Calculated properties

According to LDA, the (010) surface of ZnSnAsP (space group Cc) (4.1 Å film) has a CBM depth below vacuum of 4.48 eV.